Calculated properties

* SiO2 in Pna21, #33: PET-OMAD-S (machine-learned potential) isotropic shear modulus μ (Hill approximation) 31.62 GPa, E_VRH 57.74 GPa, Voigt-Reuss-Hill Poisson ratio ν_VRH -0.087, polycrystalline P-wave velocity 5.170 km/s, S-wave velocity of the polycrystalline material 3.799 km/s, Debye temperature derived from elastic moduli 492.3 K [lab value: SiO2 (alpha-quartz, P3121): Debye temperature 572 K (single crystal, 298 K, from elastic constants); SiO2 (amorphous): transverse speed of sound 3.75 km/s (approximate); SiO2 (amorphous, fused silica): Young's modulus 73.1 GPa (298 K); SiO2 (amorphous, vitreous): shear modulus 31 GPa (298 K), Poisson's ratio 0.17 (298 K); SiO2 (quartz, P3121): longitudinal speed of sound 6.05 km/s (isotropic average)]